Compound  Symmetry  Case  Functional  Remark  Result
Co4Cu  Cm, #8  -3% uniaxial strain along [100]  SevenNet-0 (machine-learned potential)  -  E_strain 5.476 meV per atom; uniaxial stress (+ tensile, − compressive) -5.354 GPa
WC-type niobium(III) nitride  -  +2% uniaxial strain along [1-100]  PET-MAD-S 1.6 (machine-learned potential)  -  E_strain 5.755 meV per atom; uniaxial stress (+ tensile, − compressive) 8.413 GPa
Ti4HgPbC2  P-6m2, #187  -1% biaxial strain in the (11-20) plane  MACE-MPA-0 (machine-learned potential)  -  E_strain 2.544 meV per atom; mean biaxial stress (tension positive) -2.678 GPa
NbW3C2N2  Pmm2, #25  -2% biaxial strain in the (001) plane  r²SCAN  doubtful  E_strain 24.45 meV per atom
W3Mo3Co7  R3m, #160  +1% uniaxial strain along [0001]  EAM (force field)  -  E_strain 0.954 meV per atom; uniaxial stress (+ tensile, − compressive) 2.234 GPa
Co5Cu3  Fmm2  -1.5% biaxial strain in the (010) plane, other dimensions held  SevenNet-0 (machine-learned potential)  -  E_strain 5.713 meV per atom; mean biaxial stress (tension positive) -5.603 GPa
ordered Mg0.5Zn0.5O  Pmn21, #31  +0.5% biaxial strain in the (001) plane  SevenNet-l3i5 (machine-learned potential)  -  E_strain 0.267 meV per atom; mean biaxial stress (tension positive) 0.666 GPa
fcc Ir  Fm-3m  +0.75% biaxial strain in the (111) plane  GFN1-xTB (tight binding)  -  E_strain 2.330 meV per atom; mean biaxial stress (tension positive) 2.789 GPa
ordered Zr0.5Ti0.5O2  C2/m, #12  -1.5% biaxial strain in the (001) plane  PET-MAD-S 1.6+D3(BJ) (machine-learned potential)  -  E_strain 4.272 meV per atom; mean biaxial stress (tension positive) -3.314 GPa
Ti3CoPd2Ge3  Amm2, #38  +1.5% shear strain between [010] and [001]  PET-OMat-S (machine-learned potential)  -  E_strain 0.622 meV per atom; shear stress component 0.917 GPa
Si4Ge3Sn  Pm  +1.5% biaxial strain in the (100) plane  PET-MAD-S 1.6 (machine-learned potential)  -  E_strain 5.507 meV per atom; mean biaxial stress (tension positive) 2.477 GPa
SnHfSi2O8  Imm2, #44  -0.8% biaxial strain in the (001) plane  PET-OMAD-S (machine-learned potential)  -  E_strain 1.427 meV per atom; mean biaxial stress (tension positive) -2.881 GPa
CaZn4Cu  Cmmm, #65  +0.75% biaxial strain in the (001) plane  PET-MAD-S 1.6 (machine-learned potential)  -  E_strain 0.733 meV per atom; mean biaxial stress (tension positive) 0.931 GPa
TiSiN2O  P21, #4  +4.5% biaxial strain in the (001) plane  PET-OMat-S (machine-learned potential)  -  E_strain 28.62 meV per atom; mean biaxial stress (tension positive) 7.416 GPa
ordered Sn0.5Si0.5O2  Cmmm, #65  +0.75% biaxial strain in the (010) plane  PW91  -  E_strain 2.366 meV per atom; mean biaxial stress (tension positive) 4.747 GPa
Sr4ZrTi3O12  Pmmm, #47  +1% biaxial strain in the (010) plane, other dimensions held  rigid-ion Morse (force field)  -  E_strain 3.177 meV per atom; mean biaxial stress (tension positive) 3.911 GPa
GeSi2O6  C222, #21  -1% uniaxial strain along [100]  r²SCAN  -  E_strain 0.571 meV per atom; uniaxial stress (+ tensile, − compressive) -1.255 GPa
Mg2ZnO3  C2/m, #12  -1% biaxial strain in the (001) plane  rigid-ion Morse (force field)  -  E_strain 2.081 meV per atom; mean biaxial stress (tension positive) -3.626 GPa
ScTi3C4  Cmmm  -1.5% biaxial strain in the (010) plane  PET-MAD-S 1.6 (machine-learned potential)  -  E_strain 7.919 meV per atom; mean biaxial stress (tension positive) -8.211 GPa
gallium monoselenide (GaSe)  -  2D sheet, +1.5% uniaxial strain in its plane, at right angles to a shortest lattice vector  GGA-PBE  -  E_strain 1.424 meV per atom; in-plane uniaxial stress (+ tensile, − compressive) 0.963 N/m
TaNb2P3  Fdd2, #43  +1.5% shear strain between [010] and [001]  r²SCAN  -  E_strain 1.238 meV per atom; shear stress component 1.678 GPa
InAl3PAs3  Pm, #6  -2.4% uniaxial strain along [001]  GFN1-xTB (tight binding)  -  E_strain 1.900 meV per atom; uniaxial stress (+ tensile, − compressive) -1.053 GPa
HfSSe  C2/m, #12  +2.25% shear strain between [010] and [001]  PET-OMAD-S+D3(BJ) (machine-learned potential)  -  E_strain 1.705 meV per atom; shear stress component 1.138 GPa
SnSi11  C222, #21  +0.8% biaxial strain in the (001) plane  SevenNet-0 (machine-learned potential)  -  E_strain 0.773 meV per atom; mean biaxial stress (tension positive) 0.930 GPa